Simulation summary

cubic KSbO₃ was studied in r2SCAN meta-GGA, where its m_e* equals 0.39 m₀.